Computed values

## TaV$_{4}$Mo$_{5}$ (space group P4/mmm)
r²SCAN results
density of electronic states g(E) within roughly 0.2 eV on either side of the Fermi level: 0.762 states/eV per atom

## ScZn2 (space group P-62m), W substituting for Sc, 1 in 9
r²SCAN results
unit-cell edge length a: 7.097 Å
c-axis length: 3.408 Å
mean distance between the dopant and its 11 nearest neighbours: 2.796 Å
ΔV$_{atom}$/V$_{atom}$: -2.619 %

## Y6NiSiGe (space group P-6)
HSE06 results
formation enthalpy: -0.51 eV atom⁻¹

## rhombohedral barium bismuth oxide, Zr at the Bi position (ZrBi) (site 1 of 2), 1 in 8
PET-MAD-S 1.6 (machine-learned potential) results
substitutional energy: -7.47 eV

## (010)-oriented Y$_{5}$HfP$_{6}$ surface (space group C2/m), 17.6 Å film
HSE06 results
work function Φ: 3.11 eV

## full-Heusler MnFe$_{2}$Si, Bi at the Si position (BiSi), 1 in 8
r²SCAN results
remark: doubtful: the cells may be in different spin or electronic states, so their differences needn't come from the stated change
unit-cell edge length a: 5.645 Å
mean distance between the dopant and its 8 nearest neighbours: 2.589 Å
ΔV$_{atom}$/V$_{atom}$: 5.341 %

## Nb$_{7}$B$_{6}$S (space group P-1), far pair
HSE06 results
remark: doubtful: it includes the strain energy of another functional's geometry
energy of the pair relative to the two isolated defects: 0.133 eV

## TaRhAl2 (space group P4/mmm), (110) surface, 16.5 Å film
r²SCAN results
density of electronic states g(E) within roughly 0.2 eV on either side of the Fermi level: 0.427 states/eV per atom

## KScSe2 (space group R-3m), (11-20) surface, 5.9 Å film
r2SCAN+rVV10 results
E$_{surf}$: 0.75 J m⁻²

## Au$_{7}$AgGa$_{2}$Sb$_{2}$ (space group I4/mmm)
TM results
density of electronic states g(E) within roughly 0.4 eV on either side of the Fermi level: 0.398 states/eV per atom

## Cs$_{2}$ZnSnTe$_{4}$ (space group I-42m)
OFR2 results
remark: doubtful: it includes the strain energy of another functional's geometry
formation enthalpy: -0.71 eV atom⁻¹

## Pd$_{3}$Pt$_{2}$NiGe$_{3}$ (space group Pm), Si at the Pt position (SiPt) (4-fold site), 1 in 8
HSE06 results
density of electronic states g(E) within roughly 0.4 eV on either side of the Fermi level: 0.196 states/eV per atom

## Sc$_{5}$Sb$_{3}$S (space group P6$_{3}$/mcm)
MACE-MPA-0 (machine-learned potential) results
bulk modulus K: 87 GPa

## Ca$_{4}$Cu (space group Pm-3m), Au at the Cu position (AuCu), 1 in 8
optB88-vdW results
remark: doubtful
density of electronic states g(E) within roughly 0.4 eV on either side of the Fermi level: 1.010 states/eV per atom

## Ti4N3 (space group I4/mmm), neutral Ti vacancy (5-fold site), 35-atom cell, Ti-rich
PET-OMat-S (machine-learned potential) results
ΔE$_{f}$: 4.08 eV

## SrZn$_{2}$GeSi (space group I4mm)
rev-vdW-DF2 results
density of electronic states g(E) within roughly 0.4 eV on either side of the Fermi level: 0.225 states/eV per atom

## NbPdZn2 (space group P4/mmm)
HSE06 results
remark: doubtful: it includes the strain energy of another functional's geometry
formation enthalpy: -0.35 eV atom⁻¹

## (100)-oriented Au$_{3}$Al$_{2}$ surface (space group Pnma), 17.9 Å film
GGA-PBEsol results
density of electronic states g(E) within roughly 0.2 eV on either side of the Fermi level: 0.328 states/eV per atom

## NbSn$_{5}$ (space group Pmma), Ta at the Nb position (TaNb), 1 in 4
HSE06 results
substitutional energy: 0.50 eV

## Zr$_{4}$TaN$_{4}$ (space group I4/m), neutral antisite Ta on the Zr sublattice (TaZr), 36-atom cell, from the pure elements
GGA-PBEsol results
ΔE$_{f}$: 1.33 eV

## Sr2Pt4Ga3Bi (space group C222), neutral Ga vacancy (4-fold site), 30-atom cell, from the pure elements
r2SCAN+SOC results
remark: doubtful: it includes the strain energy of another functional's geometry
ΔE$_{f}$: 0.61 eV

## (100)-oriented Ag$_{8}$In$_{2}$Sn surface (space group C2/m), 14.3 Å film
GGA-PBEsol results
work function Φ: 4.26 eV

## MgSc2Al9 (space group P4/mmm), Hf substituting for Sc, 1 in 8
LDA results
density of electronic states g(E) within roughly 0.4 eV on either side of the Fermi level: 0.396 states/eV per atom

## HfSn$_{2}$S$_{2}$Se$_{4}$, neutral Se monovacancy (VSe) (next to 2 Hf and 1 Sn) in a sheet, 27-atom cell, from the pure elements
HSE06 results
ΔE$_{f}$: 1.92 eV

## (11-20)-oriented CdHgTe$_{2}$ surface (space group P3m1), 6.9 Å film
GGA-PBEsol results
EA: 3.87 eV

## Ta$_{4}$TiVO$_{12}$ (space group Cm)
HSE06 results
largest atomic spin magnetic moment: 2.517 μB

## 15R-carborundum, Ru at the Si position (RuSi) (site 2 of 5), 1 in 20
HSE06 results
computed largest E$_{g}$ near the Fermi energy: 1.617 eV
computed highest occupied to lowest unoccupied eigenvalue gap: 1.617 eV
experimental value: undoped SiC (15R, R3m): band gap = 3.0 eV (indirect)

## LiFeSn$_{2}$O$_{6}$ (space group C2/c), Ru at the Fe position (RuFe), 1 in 4
r²SCAN results
remark: not the ground state
unit-cell edge length a: 11.47 Å
length of lattice vector b: 7.659 Å
c-axis length: 5.952 Å
mean distance between the dopant and its 6 nearest neighbours: 2.063 Å
ΔV$_{atom}$/V$_{atom}$: 0.442 %

## TiNi$_{3}$Si$_{4}$ (space group Pmc2$_{1}$)
vdW-DF-cx results
density of electronic states g(E) within roughly 0.4 eV on either side of the Fermi level: 0.445 states/eV per atom

## AuAgSn4 (space group C2/m), Ge substituting for Sn, 1 in 16
r²SCAN results
substitutional energy: 0.41 eV

## Sc$_{3}$AsTe$_{3}$ (space group P2$_{1}$/m), neutral Sc monovacancy (VSc) (next to 1 As and 5 Te), 28-atom cell, from the pure elements
r²SCAN results
ΔE$_{f}$: 5.51 eV

## SrCaMnO$_{4}$ (space group I4mm), neutral antisite Mn on the Sr sublattice (MnSr), 28-atom cell
GGA-PBEsol results
remark: doubtful
computed largest E$_{g}$ near the Fermi energy: 0.272 eV